First-principles data

TaPtSi2 [Pmn2_1], (100) face, 7.0 Å thin film / PBEsol / surface energy per unit area: 1.95 J m⁻²